crystal	space group	functional	result
Y4Mo4O11	Pbam	r²SCAN+U	stiffness matrix element C11 259 GPa; stiffness matrix element C12 79.3 GPa; stiffness matrix element C13 78.0 GPa; stiffness matrix element C22 248 GPa; stiffness matrix element C23 78.3 GPa; stiffness matrix element C33 250 GPa
GeV4Te4S4	F-43m	r²SCAN	stiffness matrix element C11 67.4 GPa; stiffness matrix element C12 26.9 GPa; stiffness matrix element C44 35.9 GPa
BaCr6S8	R-3	r²SCAN	stiffness matrix element C15 -2.3 GPa
C2H6MnO6P2	P-1	r²SCAN+rVV10	stiffness matrix element C45 9.1 GPa; stiffness matrix element C46 -2.9 GPa; stiffness matrix element C56 -2.9 GPa
Ca2NbMoO6	C2/m	r²SCAN+U	stiffness matrix element C44 98.1 GPa; stiffness matrix element C55 97.1 GPa; stiffness matrix element C66 56.7 GPa; stiffness matrix element C15 23.0 GPa; stiffness matrix element C25 -32.8 GPa; stiffness matrix element C35 -30.0 GPa
Zr4PdC2	Cmcm	r²SCAN	stiffness matrix element C11 309 GPa; stiffness matrix element C12 125 GPa; stiffness matrix element C13 93.7 GPa; stiffness matrix element C22 278 GPa; stiffness matrix element C23 112 GPa; stiffness matrix element C33 272 GPa
MnAl2WO8	Cmmm	r²SCAN+U	stiffness matrix element C11 650 GPa; stiffness matrix element C12 31.2 GPa; stiffness matrix element C13 103 GPa; stiffness matrix element C22 341 GPa; stiffness matrix element C23 162 GPa; stiffness matrix element C33 516 GPa
Hf2ZrN	Pnna	r²SCAN	stiffness matrix element C44 83.1 GPa; stiffness matrix element C55 92.5 GPa; stiffness matrix element C66 93.7 GPa
SrV4O10	Cm	r²SCAN+U	stiffness matrix element C11 173 GPa; stiffness matrix element C12 87.4 GPa; stiffness matrix element C13 57.1 GPa; stiffness matrix element C22 268 GPa; stiffness matrix element C23 69.3 GPa; stiffness matrix element C33 108 GPa
BaBiVO5	P-1	r²SCAN	stiffness matrix element C45 8.7 GPa; stiffness matrix element C46 -0.5 GPa; stiffness matrix element C56 8.8 GPa
La6Si7Br3	Pmmn	r²SCAN	stiffness matrix element C11 99.2 GPa; stiffness matrix element C12 39.5 GPa; stiffness matrix element C13 39.3 GPa; stiffness matrix element C22 98.9 GPa; stiffness matrix element C23 37.9 GPa; stiffness matrix element C33 110 GPa
MnPtS4	C2/m	r²SCAN+rVV10	stiffness matrix element C11 37.7 GPa; stiffness matrix element C12 30.3 GPa; stiffness matrix element C13 31.2 GPa; stiffness matrix element C22 165 GPa; stiffness matrix element C23 29.4 GPa; stiffness matrix element C33 122 GPa